SCAN predicts that Ti2PbC in P6_3/mmc (+1.5% biaxial strain parallel to (0001)) has a mean density of states in a window of roughly ±0.2 eV centred on E_F of 0.524 states/eV per atom. DFT (LDA) predicts that VCo2Ge in Fm-3m has a mean density of states in a window of roughly ±0.2 eV centred on E_F of 1.400 states/eV per atom, a ⟨v_F⟩ of 1.589 10⁵ m/s, a spin polarization near the Fermi level of -9.30 % and a largest local magnetic moment (spin contribution) of 0.811 Bohr magnetons. r²SCAN+rVV10 predicts that VWN2 in Imm2 (-1% uniaxial strain along [100]) has a mean density of states in a window of roughly ±0.2 eV centred on E_F of 0.499 states/eV per atom and a ⟨v_F⟩ of 4.078 10⁵ m/s. DFT (LDA) predicts that Ti2Ga in P6_3/mmc (ε = +2% along [11-20], all other strain components zero) has a mean density of states in a window of roughly ±0.2 eV centred on E_F of 1.252 states/eV per atom.